DFT results

With harmonic transition-state theory on RPBE//rev-vdW-DF2, we obtain for the reaction Ir(hfac)* → Ir(CF3C(O)CC(CF3)O)* + H* on Ir(111) (hfac: hexafluoroacetylacetonate) a 200 °C forward rate constant, log10(k/s⁻¹) of -13.3, a 300 °C forward rate constant, log10(k/s⁻¹) of -8.8, a 400 °C forward rate constant, log10(k/s⁻¹) of -5.6 and a log10 of the backward rate constant in site⁻¹ s⁻¹ at 300 °C and unit coverages of 2.8. With r2SCAN+rVV10, we obtain for wurtzite AlN with 12.5% B on the cation sublattice (stress-free, one quasi-random Al42B6N48 cell, single domain) (remark: not checked against measurements) a stiffness matrix element C11 of 429 GPa, a stiffness matrix element C12 of 146 GPa, a stiffness matrix element C13 of 116 GPa, a stiffness matrix element C33 of 405 GPa and a stiffness matrix element C44 of 129 GPa. Calculations on wurtzite GaN with Ca on 16.7% of the cation sites and Sn on 16.7% of the cation sites (stress-free, one quasi-random Ga32Ca8Sn8N48 cell) with HSE06 (remark: not checked against measurements) yield a kt2 (electromechanical coupling) of 3.6 %. Calculations on GaN (space group P63mc) (wurtzite structure, in shear on (11-22) along [-1-123], other stresses relaxed) with HSE06 on r2SCAN geometries (remark: on a coarse k-mesh that may miss the band edges) yield a band-gap energy at the highest point of the r2SCAN stress–strain curve of 2.00 eV.